Within PBEsol, the K2TeBr4I2(001) surface (C2/m, monoclinic) (19.3-Å-thick slab) is found to have a theoretical minimum direct energy gap of 1.849 eV.